Computed values

ScIr3Si7 (R-3c), r2SCAN structure; r2SCAN + Boltzmann transport with a constant relaxation time (remark: this method missed its lab check on Hall coefficients for a constant mean free path; its Fermi surface is small, so slight doping could change this greatly; the mean Hall coefficient's sign depends on the scattering that is assumed); ordinary weak-field Hall coefficient at 295 K (negative if electron-like) (field along a) 179 ×10⁻¹⁰ m³/C; ordinary weak-field Hall coefficient at 295 K (negative if electron-like) (field along c) 39.6 ×10⁻¹⁰ m³/C; ordinary weak-field Hall coefficient at 295 K (negative if electron-like) (averaged over directions) 133 ×10⁻¹⁰ m³/C
gaseous MoOCl(NH2)⁺, doublet, cation of: amidochlorooxomolybdenum; ωB97X-D3(BJ); Mo-O distance 1.624 Å; Mo-Cl distance 2.190 Å; Mo-N distance 1.868 Å; Cl-Mo-N angle 121 degrees; Cl-Mo-O angle 118 degrees; N-Mo-O angle 111 degrees
dissociative electron attachment to gas-phase AsOBr3 yielding Br⁻ and AsOBr2; ωB97M-V//ωB97X-D3(BJ) (remark: not checked against measurements); thermochemical threshold energy at 0 K -1.14 eV
F on O's site in amorphous In-Ga-Zn oxide (In:Ga:Zn = 2:1:3), Fermi level at the conduction band minimum, against ½F2 and ½O2; r2SCAN (remark: a learned potential made the glass; not checked against measurements); standard deviation over sites of the formation energy (charge +1) 0.43 eV
MoSi2-type TaNi2, at the r2SCAN equilibrium geometry; LAK + Boltzmann transport with a constant mean free path (remark: not checked against measurements; the lattice has imaginary phonons at 295 K in one or more functionals); transverse orbital magnetoresistance Δρ/ρ (averaged over three axes, with field times mean free path at 100 T nm) 0.26 %; transverse orbital magnetoresistance Δρ/ρ (averaged over three axes, with field times mean free path at 1000 T nm) 16 %; longitudinal orbital magnetoresistance Δρ/ρ (averaged over three axes, with field times mean free path at 100 T nm) 0.13 %; longitudinal orbital magnetoresistance Δρ/ρ (averaged over three axes, with field times mean free path at 1000 T nm) 7.8 %
hydroxylated monoclinic HfO2(-111), with 2.3 terminal OH, 2.3 bridging OH and 2.3 H2O per nm², etch step *Hf + *OH + HF(g) → *Hf-F + H2O(g) (HF turning OH into H2O), 1.31 nm² cell; r2SCAN+rVV10; length of the new Hf-F bond in the product 2.01 Å
sinoite (Si2N2O), B_Si–V_N pair, charge 0, atom: N with 1 B at 1.46 Å and 2 Si at 1.74 Å, 1.5 Å from the defect; PBEsol ΔSCF on r2SCAN geometries (remark: such values missed their lab check); core-level N 1s binding-energy shift (relative to the perfect crystal) 0.25 eV
a-InGaZnO (In:Ga:Zn = 3:1:2), O atom (bonded to 1 In and 3 Zn; 3.86 Å from the defect) at interstitial H (charge +1; as a hydroxyl; nearest metals Zn at 2.4 Å, In at 2.5 Å, In at 2.7 Å, Ga at 3.0 Å and In at 3.0 Å); LAK on r2SCAN geometries (remark: such values missed their lab check; a learned potential made the glass; the sign means little, as η is near 1); quadrupole coupling C_Q of ¹⁷O -2.44 MHz
an extra Li atom in hydrogenated amorphous carbon (a-C:H) with 36% H, charge 0, mean over cells; r2SCAN (remark: the glass is a bond-switching model; charge or spin leaves the guest in some cells); Bader charge of Li (at the start of migration) 0.88 e; net spin moment (at the start of migration) 1 μB; distance from Li to its nearest atom (at the start of migration) 2.06 Å; strain energy of the glass (at the start of migration) 0.46 eV
fluorinated (10-10)-oriented wurtzite ZnO, fluorine areal density 11.9×10¹⁴ cm⁻², ligand transfer F* + AlH(CH3)2 → H* + AlF(CH3)2, which hands H to a top Zn atom (originally bonded to 4 F and 1 O), in-plane supercell area: 1.34 nm2; r2SCAN+rVV10 (remark: the surface is metastable, as it has a lower form); zero-point correction to the activation barrier (from the adsorbed state) -0.06 eV; zero-point correction to the transition-state energy (relative to the separated reactants) 0.05 eV; zero-point correction to the adsorption energy before reaction 0.11 eV; zero-point correction to the reaction energy (from the separated reactants to the separated products) 0.00 eV
isolated Si⁰–Ba⁰ atom pair, lowest-lying state found, measured from the free-atom dissociation limit; scalar-relativistic Hartree-Fock (remark: not checked against measurements); interaction energy (0.6 Å apart) 850.1 eV; interaction energy (0.7 Å apart) 517.4 eV; interaction energy (0.8 Å apart) 328.8 eV; interaction energy (0.9 Å apart) 221.2 eV; interaction energy (1 Å apart) 155.5 eV; interaction energy (1.1 Å apart) 111.7 eV
D023 Pd3In, at the r2SCAN equilibrium geometry; PBEsol + Boltzmann transport with a constant mean free path (remark: the same calculation in r2SCAN missed its lab check); ordinary weak-field Hall coefficient at 295 K (negative if electron-like) (field along a) 14.9 ×10⁻¹⁰ m³/C; ordinary weak-field Hall coefficient at 295 K (negative if electron-like) (field along c) -1.25 ×10⁻¹⁰ m³/C; ordinary weak-field Hall coefficient at 295 K (negative if electron-like) (averaged over directions) 9.50 ×10⁻¹⁰ m³/C